Calculations on the reaction Al(CH3CH(CH2)CH3)(Me-amd)* → Al(CH3CH(CH2)CH3)* + Me-amd* on Al/Rh-terminated RhAl(110) (Me-amd: N,N'-dimethylacetamidinate) with rev-vdW-DF2 (remark: DFT didn't follow the whole path) yield a transition-state Al–N bond length for the bond being broken of 2.79 angstrom, an imaginary frequency of the transition state (magnitude, rigid slab) of 60 1/cm, a total net Bader charge of the adsorbed species in the TS geometry of 0.17 e and a ZPE difference between transition state and initial state of 0.01 eV.
With rev-vdW-DF2, we obtain for the reaction Al(Me-amd)* → Al* + Me-amd* on Al/Ni-terminated NiAl(110) (Me-amd: N,N'-dimethylacetamidinate) (remark: the saddle has no imaginary mode on a rigid slab; DFT didn't follow the whole path) a transition-state Al–N bond length for the bond being broken of 3.30 angstrom, a total net Bader charge of the adsorbed species in the TS geometry of -0.28 e and a ZPE difference between transition state and initial state of 0.00 eV.